DFT results

Within transition-state theory on optB88-vdW//r²SCAN+rVV10, the reaction Ru(dmbd)(CO)3 → Ru(dmbd)(CO)2* + CO* (Ru(dmbd)(CO)3 = tricarbonyl(2,3-dimethylbutadiene)ruthenium) at a full inhibitor layer of acetylacetone (enol) (bound by Hacac → C5H7O2* + ½ H2; 2.7 per nm²) on bare Cu(111) (1.48 nm² cell, gas at 10 Pa) (remark: not checked against measurements; the inhibitors move aside, over an unknown barrier; the product can fall back, so it assumes a further step that takes 1 s; with estimated vibrations) is found to have a log10 of the net rate per site in s⁻¹ at 150 °C, for this reaction in the absence of competing ones of -25.0, a log10 of the net rate per site in s⁻¹ at 250 °C, for this reaction in the absence of competing ones of -23.4 and a log10 of the net rate per site in s⁻¹ at 350 °C, for this reaction in the absence of competing ones of -22.3.
The reaction [C6H6N]* + MoOCl4 → Cl* + [C6H6N]MoOCl3 at a full inhibitor layer of aniline (bound by aniline + OH* → C6H6N* + H2O; 4.5 per nm²), less one molecule per cell, on a-Al2O3 with an OH site density of 7.2 sites/nm² (at a gas pressure of 10 Pa, in a 1.11 nm² simulation cell) was studied in transition-state theory on r²SCAN+rVV10 (remark: not checked against measurements; from a constrained structure, not a true saddle; one patch of a glass that a learned potential made; the slab has a lower form; with estimated vibrations), where its log10 of the net rate per site in s⁻¹ at 250 °C, for this reaction in the absence of competing ones equals 3.8, its log10 of the net rate per site in s⁻¹ at 400 °C, for this reaction in the absence of competing ones equals 3.1 and its log10 of the net rate per site in s⁻¹ at 550 °C, for this reaction in the absence of competing ones equals 2.5.
The reaction HfCl4 → HfCl3* + Cl* (opening one of the surface's Si-O bonds) on amorphous SiO2 with 4.1 F per nm² (1.45 nm² cell, gas at 10 Pa) was studied in transition-state theory on ωB97M-V//r²SCAN+rVV10 (remark: r2SCAN+rVV10 missed its lab check on sticking probabilities; one patch of a glass that a learned potential made; the product can fall back, so it assumes a further step that takes 1 s; the slab has a lower form; with estimated vibrations), where its log10 of the net rate per site in s⁻¹ at 150 °C, for this reaction in the absence of competing ones equals -7.6, its log10 of the net rate per site in s⁻¹ at 250 °C, for this reaction in the absence of competing ones equals -8.1, its log10 of the net rate per site in s⁻¹ at 350 °C, for this reaction in the absence of competing ones equals -8.9 and its log10 of the net rate per site in s⁻¹ at 450 °C, for this reaction in the absence of competing ones equals -9.5.
The reaction OH* + aniline → NHPh* + H2O on O-terminated TiN(111) with 1 ML O on the sites of the next N layer and H on 1/3 of the O atoms (at a gas pressure of 10 Pa, in a 0.93 nm² simulation cell) was studied in transition-state theory on optB88-vdW//r²SCAN+rVV10 (remark: r2SCAN+rVV10 missed its lab check on sticking probabilities), where its log10 of the net rate per site in s⁻¹ at 150 °C, for this reaction in the absence of competing ones equals -29.9, its log10 of the net rate per site in s⁻¹ at 250 °C, for this reaction in the absence of competing ones equals -24.3, its log10 of the net rate per site in s⁻¹ at 350 °C, for this reaction in the absence of competing ones equals -20.6 and its log10 of the net rate per site in s⁻¹ at 450 °C, for this reaction in the absence of competing ones equals -17.8.
Within transition-state theory on r²SCAN+rVV10, the reaction N-H* + hexyne → N-(hexyne·H)* (hexyne = 3-hexyne) on amorphous Si3N4 with 4.3 NH2 and 4.3 NH per 100 Å² of surface (at a gas pressure of 10 Pa, in a 1.16 nm² simulation cell) (remark: this method missed its lab check on sticking probabilities; its edge-sharing tetrahedra may be unusually reactive; one patch of a glass that a learned potential made; the slab has a lower form) is found to have a log10 of the net rate per site in s⁻¹ at 150 °C, for this reaction in the absence of competing ones of -16.0, a log10 of the net rate per site in s⁻¹ at 250 °C, for this reaction in the absence of competing ones of -13.3, a log10 of the net rate per site in s⁻¹ at 350 °C, for this reaction in the absence of competing ones of -11.4 and a log10 of the net rate per site in s⁻¹ at 450 °C, for this reaction in the absence of competing ones of -10.0.
The reaction C3H9OSi* + H* → C3H10OSi at a full inhibitor layer of (dimethylamino)trimethylsilane (bound by SiMe3(NMe2) + H* → SiC3H9* + C2H7N; 3.9 per nm²) on amorphous Ta2O5 with 4.7 OH per nm² (1.27 nm² cell) was studied in transition-state theory on r²SCAN+rVV10 (remark: this method missed its lab check on layers' densities and losses; one patch of a glass that a learned potential made; the loss may only thin the layer; the slab has a lower form), where its log10 of the net rate per site in s⁻¹ at 150 °C, for this reaction in the absence of competing ones equals -0.4, its log10 of the net rate per site in s⁻¹ at 250 °C, for this reaction in the absence of competing ones equals 2.1, its log10 of the net rate per site in s⁻¹ at 350 °C, for this reaction in the absence of competing ones equals 3.8 and its log10 of the net rate per site in s⁻¹ at 450 °C, for this reaction in the absence of competing ones equals 5.0.
The reaction Ta(NtBu)(NMe2)3 → Ta(NtBu)(NMe2)2* + NMe2* (Ta(NtBu)(NMe2)3 = (tert-butylimido)tris(dimethylamido)tantalum) at a full inhibitor layer of (dimethylamino)trimethylsilane (bound by SiMe3(NMe2) → SiC5H14N* + ½ H2; 1.9 per nm²) on bare Ru(0001) (1.57 nm² cell, gas at 10 Pa) was studied in transition-state theory on optB88-vdW//r²SCAN+rVV10 (remark: not checked against measurements; from a constrained structure, not a true saddle; the inhibitors move aside, over an unknown barrier; the product can fall back, so it assumes a further step that takes 1 s; with estimated vibrations), where its log10 of the net rate per site in s⁻¹ at 150 °C, for this reaction in the absence of competing ones equals -31.8, its log10 of the net rate per site in s⁻¹ at 250 °C, for this reaction in the absence of competing ones equals -29.3 and its log10 of the net rate per site in s⁻¹ at 350 °C, for this reaction in the absence of competing ones equals -27.6.
Within transition-state theory on rev-vdW-DF2//r²SCAN+rVV10, the reaction HfCp(NMe2)3 → Hf(C5H5)(NMe2)2* + NMe2* (HfCp(NMe2)3 = (cyclopentadienyl)tris(dimethylamido)hafnium) at a full inhibitor layer of butylamine (bound by BuNH2 → C4H10N* + ½ H2; 6.1 per nm²), less one molecule per cell, on bare W(110) (1.48 nm² cell, gas at 10 Pa) (remark: not checked against measurements; from a constrained structure, not a true saddle; the final products' energy is unknown; with estimated vibrations) is found to have a log10 of the net rate per site in s⁻¹ at 150 °C, for this reaction in the absence of competing ones of -91.8, a log10 of the net rate per site in s⁻¹ at 250 °C, for this reaction in the absence of competing ones of -75.6 and a log10 of the net rate per site in s⁻¹ at 350 °C, for this reaction in the absence of competing ones of -64.6.
Within transition-state theory on HSE06-D3(BJ)//r²SCAN+rVV10, the reaction O-H* + Hf(OtBu)4 → O-Hf(OtBu)3* + tBuOH (Hf(OtBu)4 = tetrakis(tert-butoxo)hafnium) at a full inhibitor layer of ethanol (bound by EtOH + OH* → C2H5O* + H2O; 5.9 per nm²) on a-HfO2 with an OH site density of 6.7 sites/nm² (at a gas pressure of 10 Pa, in a 1.19 nm² simulation cell) (remark: not checked against measurements; a lower path may exist; crowded by its periodic images; from a constrained structure, not a true saddle; one patch of a glass that a learned potential made; the final products' energy is unknown; with estimated vibrations) is found to have a log10 of the net rate per site in s⁻¹ at 150 °C, for this reaction in the absence of competing ones of -64.2, a log10 of the net rate per site in s⁻¹ at 250 °C, for this reaction in the absence of competing ones of -53.5 and a log10 of the net rate per site in s⁻¹ at 350 °C, for this reaction in the absence of competing ones of -46.3.
Within transition-state theory on optB88-vdW//r²SCAN+rVV10, the reaction Mo(NtBu)2(NMe2)2 → Mo(NtBu)2(NMe2)* + NMe2* (Mo(NtBu)2(NMe2)2 = bis(tert-butylimido)bis(dimethylamido)molybdenum) at a full inhibitor layer of butylphosphonic acid (bound by BuPO3H2 → PC4H10O3* + ½ H2; 5.9 per nm²) on clean Mo(110) surface (at a gas pressure of 10 Pa, in a 1.54 nm² simulation cell) (remark: not checked against measurements; a structure isn't fully relaxed; a surface atom is drawn up, over an unknown barrier; an inhibitor lifts off the surface, over an unknown barrier; from a constrained structure, not a true saddle; includes a rearrangement of the surface; its electronic state is in doubt; the final products' energy is unknown; the inhibitors move aside, over an unknown barrier; with estimated vibrations) is found to have a log10 of the net rate per site in s⁻¹ at 150 °C, for this reaction in the absence of competing ones of -47.9, a log10 of the net rate per site in s⁻¹ at 250 °C, for this reaction in the absence of competing ones of -40.2 and a log10 of the net rate per site in s⁻¹ at 350 °C, for this reaction in the absence of competing ones of -34.9.
The reaction O-[C5H13O2Si]* + MoO2Cl2 → O-MoOCl2(O[C5H13O2Si])* at a full inhibitor layer of trimethoxy(propyl)silane (bound by Si(nPr)(OMe)3 + H* → SiC5H13O2* + CH4O; 2.3 per nm²) on hydroxylated m-ZrO2(-111) with 4.5 bridging OH/nm² (at a gas pressure of 10 Pa, in a 1.33 nm² simulation cell) was studied in transition-state theory on r²SCAN+rVV10 (remark: not checked against measurements; from a constrained structure, not a true saddle; other bonds change too; the product can fall back, so it assumes a further step that takes 1 s; the true top may be higher; with estimated vibrations), where its log10 of the net rate per site in s⁻¹ at 250 °C, for this reaction in the absence of competing ones equals -10.8, its log10 of the net rate per site in s⁻¹ at 400 °C, for this reaction in the absence of competing ones equals -11.7 and its log10 of the net rate per site in s⁻¹ at 550 °C, for this reaction in the absence of competing ones equals -12.2.
The reaction Ru(EtCp)2 → Ru(EtCp)* + EtCp* (Ru(EtCp)2 = bis(ethylcyclopentadienyl)ruthenium) at a full inhibitor layer of butanal (bound by butanal → C4H7O* + ½ H2; 6.1 per nm²), less one molecule per cell, on bare Co(0001) (1.47 nm² cell, gas at 10 Pa) was studied in transition-state theory on r²SCAN+rVV10 (remark: not checked against measurements; from a constrained structure, not a true saddle; the final products' energy is unknown; the inhibitors move aside, over an unknown barrier; the reference layer relaxed to a lower form; with estimated vibrations), where its log10 of the net rate per site in s⁻¹ at 150 °C, for this reaction in the absence of competing ones equals -86.1, its log10 of the net rate per site in s⁻¹ at 250 °C, for this reaction in the absence of competing ones equals -69.9 and its log10 of the net rate per site in s⁻¹ at 350 °C, for this reaction in the absence of competing ones equals -58.9.
Within transition-state theory on HSE06-D3(BJ)//r²SCAN+rVV10, the reaction O-H* + Ru(EtCp)2 → O-Ru(EtCp)* + EtCpH (Ru(EtCp)2 = bis(ethylcyclopentadienyl)ruthenium) at a full inhibitor layer of bis(dimethylamino)dimethylsilane (bound by SiMe2(NMe2)2 + H* → SiC4H12N* + C2H7N; 2.0 per nm²) on a-TiO2 with an OH site density of 4.1 sites/nm² (at a gas pressure of 10 Pa, in a 1.46 nm² simulation cell) (remark: not checked against measurements; no saddle was found; one patch of a glass that a learned potential made; the products lie above the transition state; with estimated vibrations) is found to have a log10 of the net rate per site in s⁻¹ at 150 °C, for this reaction in the absence of competing ones of -19.5, a log10 of the net rate per site in s⁻¹ at 250 °C, for this reaction in the absence of competing ones of -15.3 and a log10 of the net rate per site in s⁻¹ at 350 °C, for this reaction in the absence of competing ones of -12.8.
The reaction Ge-H* + BuSH → Ge-SBu* + H2 (BuSH = butanethiol) on H-terminated Ge(100)-(2×1), one H per surface dimer atom (at a gas pressure of 10 Pa, in a 1.28 nm² simulation cell) was studied in transition-state theory on optB88-vdW//r²SCAN+rVV10 (remark: r2SCAN+rVV10 missed its lab check on sticking probabilities), where its log10 of the net rate per site in s⁻¹ at 150 °C, for this reaction in the absence of competing ones equals -12.5, its log10 of the net rate per site in s⁻¹ at 250 °C, for this reaction in the absence of competing ones equals -10.1, its log10 of the net rate per site in s⁻¹ at 350 °C, for this reaction in the absence of competing ones equals -8.5 and its log10 of the net rate per site in s⁻¹ at 450 °C, for this reaction in the absence of competing ones equals -7.4.
Within transition-state theory on optB88-vdW//r²SCAN+rVV10, the reaction Hf(OtBu)4 → C16H35HfO4* + H* (by C-H scission; Hf(OtBu)4 = tetrakis(tert-butoxo)hafnium) on bare Pt(111) (1.67 nm² cell, gas at 10 Pa) (remark: r2SCAN+rVV10 missed its lab check on sticking probabilities; assumes that the H is carried off; its electronic state is in doubt) is found to have a log10 of the net rate per site in s⁻¹ at 150 °C, for this reaction in the absence of competing ones of 3.8, a log10 of the net rate per site in s⁻¹ at 250 °C, for this reaction in the absence of competing ones of 4.0, a log10 of the net rate per site in s⁻¹ at 350 °C, for this reaction in the absence of competing ones of 4.0 and a log10 of the net rate per site in s⁻¹ at 450 °C, for this reaction in the absence of competing ones of 3.9.